Computed values

Crystal	Space group	Theory	Mean atomic volume [Å^3/atom]
cubic Mg2RuH6 (magnesium ruthenium hydride)	Fm-3m	r²SCAN	8
Kr	Fm-3m	r²SCAN+D3(BJ)-ATM+SOC	47
orthorhombic TiNbRh6Pb4 intermetallic	Cmmm	HSE06	17
rhombohedral PtAl2SnO6 (platinum aluminum tin oxide)	R3	PBEsol	10